| compound | symmetry | case | method | remark | result |
|---|---|---|---|---|---|
| Hf2MoFe | Fm-3m | - | HSEsol | - | lowest q = 0 optical phonon frequency ν_opt (minus sign if imaginary) 150.9 cm^-1 |
| PbRhCl6 | R-3m | using the BaRhCl6 cell parameters | GGA-PBEsol | - | ⟨dNN⟩ 2.412 Å; average nearest-neighbor distance at the 12-coordinate Pb site 3.310 Å |
| Ti2NbCN2 | Imm2 | - | r²SCAN+rVV10 | - | electronic DOS in a window of about ±0.2 eV centered on the Fermi energy 0.354 states/eV per atom; isotropically averaged Drude plasma energy 6.633 eV; direction-averaged ρλ 8.029 10⁻¹⁶ Ω m² |
| Hf3Al2B4 | R32 | +0.8% uniaxial deformation along [1-100] | r²SCAN+SOC | - | electronic DOS in a window of about ±0.2 eV centered on the Fermi energy 0.112 states/eV per atom; energy relative to the unstrained structure 0.743 meV atom⁻¹; tension-positive uniaxial stress 2.354 GPa |
| Ca4La3YZn4 | Cm | - | r²SCAN+SOC | - | calculated band gap Eg 0.00 eV |
| Fr4SeS5 | Cm | - | r²SCAN | - | conduction-band effective mass 0.66 m_e |
| Cu2FeI4 | I-42m | - | BEEF-vdW | - | E_f -0.35 eV/atom |
| HgSb2Se2Cl2 | C2/m | +2.4% (001) biaxial strain, out-of-plane dimension fixed | PBEsol+D3 | - | calculated band gap Eg 0.82 eV |
| ZnBeSe2 | I-42d | +3% shear, axes [110] and [001] | GGA-PBEsol | - | low-frequency dielectric constant 9.2 |
| MgHg2ZnTe4 | I-42m | - | GGA-PBEsol | - | bulk elastic modulus 42 GPa |
| Sn2Pb3S2Te3 | Cm | - | r²SCAN | - | mean atomic volume 31.0 Å^3/atom |
| BaSiCl5F | I4mm | - | GGA-PBEsol | doubtful | directional harmonic mean hole mass ⟨1/mh*⟩⁻¹ 2.479 m_e |
| BaGa2Te4 | Cccm | - | r²SCAN | without LO-TO splitting | maximum zone-center phonon frequency (no LO-TO splitting) 235 cm^-1 |
| SrPb5Se6 | C2/m | - | GGA-PBEsol | - | E_f -0.79 eV/atom |
| SrPbSn2O6 | R3 | +1.6% uniaxial strain along [0001] | GLLB-SC | - | calculated direct gap Eg,dir 4.658 eV |
| Ta3S2 | I4/mmm | - | rVV10 | - | bulk elastic modulus 79 GPa |
| MgAl2SnO6 | R3 | (0001)-plane biaxial strain: +1.5% | LDA | - | energy relative to the unstrained structure 6.220 meV atom⁻¹; mean biaxial stress (tension positive) 6.845 GPa |
| InGa4P3As2 | R3m | under 1.5 GPa | r²SCAN | - | lowest q = 0 optical phonon frequency ν_opt (minus sign if imaginary) 44.45 cm^-1 |
| Ge2N2O | Cmc21 | - | M11 | - | calculated direct gap Eg,dir 10.03 eV |
| HfBe2 | P6/mmm | - | r²SCAN | - | lowest q = 0 optical phonon frequency ν_opt (minus sign if imaginary) 373.7 cm^-1 |
| MgSnTe2 | R-3m | under 1 GPa | LDA | - | mean atomic volume 27.8 Å^3/atom |
| Pb3Bi2Te6 | R-3m | - | HSE | - | calculated band gap Eg 1.04 eV |
| NaLaYAg | P4mm | - | GGA-PBEsol | doubtful | Fermi-surface average of vF 2.539 10⁵ m/s |
| Tl4Au4Se2TeS | Imm2 | - | r²SCAN+SOC | - | directional harmonic mean hole mass ⟨1/mh*⟩⁻¹ 0.568 m_e |